Computed values

1. hexagonal Zr5Ga4 in P63/mcm, Hg replacing Ga (8-fold site), 1 out of 16: DFT-HSE06 substitution energy 1.15 eV
2. L21 TaCo2Al, Au replacing Co, 1 out of 16: DFT-r2SCAN substitution energy 1.42 eV
3. alpha-TiAu, Pt replacing Au, 1 out of 16: DFT-r2SCAN substitution energy -0.77 eV
4. rhombohedral La3SnO in R-3m, N replacing O, 1 out of 7: MACE-MPA-0 (machine-learned potential) substitution energy 2.75 eV
5. NaMnO4 in P21/c, Fe substituting for Mn, 1 in 4: r2SCAN+rVV10 substitution energy 2.95 eV
6. trigonal Mg3Y3Ir2Zn in P31m, Ta replacing Y, 1 out of 9: DFT-r2SCAN substitution energy 1.71 eV
7. Pt2AgSn4 in R-3m, Al substituting for Sn (4-fold site), 1 in 16: DFT-PBEsol substitution energy -0.54 eV
8. 1T-niobium(IV) sulfide, Ru replacing Nb, 1 out of 9: DFT (LDA) (remark: doubtful: it includes the strain energy of another functional's geometry) substitution energy 1.89 eV
9. calcium titanate-type magnesium aluminium oxide, Rh replacing Al, 1 out of 12: r2SCAN+D3(BJ) (remark: doubtful: it includes the strain energy of another functional's geometry) substitution energy 6.50 eV
10. monoclinic La4GePTe2 in P2/m, Br replacing P, 1 out of 4: DFT (LDA) (remark: doubtful: it includes the strain energy of another functional's geometry) substitution energy -0.46 eV
11. chalcopyrite CdSiAs2 in I-42d, Zr substituting for Cd, 1 in 8: DFT-HSE06 substitution energy 0.68 eV
12. monoclinic Pb4Hf3TiO12 in Pm, Sb replacing Pb (site 3 of 3), 1 out of 8: DFT-HSE06 substitution energy 1.40 eV
13. monoclinic MgAl2GeN4 in Pm, As replacing N (next to 1 Al, 1 Ge and 2 Mg), 1 out of 16: DFT (LDA) (remark: doubtful: it includes the strain energy of another functional's geometry) substitution energy 5.26 eV
14. Ti2GaN in P63/mmc, Nb substituting for Ga, 1 in 8: MACE-MPA-0 (machine-learned potential) substitution energy 1.14 eV
15. rhombohedral Mo2CoNiSi2 in R3m, Sn replacing Si (4-fold site), 1 out of 8: r2SCAN+rVV10+SOC (remark: doubtful: it includes the strain energy of another functional's geometry) substitution energy 0.79 eV
16. orthorhombic Ba2F5 in Ibam, S replacing F (site 2 of 3), 1 out of 20: vdW-DF (remark: doubtful: it includes the strain energy of another functional's geometry) substitution energy -0.45 eV
17. orthorhombic HfWSi in Pnma, As replacing Si, 1 out of 8: PET-OMat-S (machine-learned potential) substitution energy 0.39 eV
18. orthorhombic CZSiS (Cu2ZnSiS4) in Pmn21, Sn replacing Cu, 1 out of 8: DFT-PBEsol substitution energy 2.56 eV
19. Ta4WRu3 in I4/mmm, Nb substituting for Ta, 1 in 16: MACE-MPA-0 (machine-learned potential) substitution energy 0.23 eV
20. tetragonal Fr2WOCl5 in I4mm, S replacing O, 1 out of 4: DFT-HSE06 (remark: doubtful: it includes the strain energy of another functional's geometry) substitution energy 2.48 eV
21. Ca2LaSe3 in P-3m1, P substituting for Se (next to 3 Ca and 3 La), 1 in 12: DFT-PBEsol substitution energy 0.81 eV
22. tetragonal NaMgSb in P4/nmm, Ca replacing Mg, 1 out of 16: DFT-r2SCAN substitution energy -0.41 eV
23. orthorhombic Fe3CoPt2Ni2 in Pmmm, Al replacing Fe (next to 4 Fe, 4 Ni and 4 Pt), 1 out of 12: DFT-r2SCAN substitution energy -1.24 eV
24. monoclinic PdAu in C2/m, Zn replacing Au, 1 out of 18: DFT-HSE06 substitution energy -1.31 eV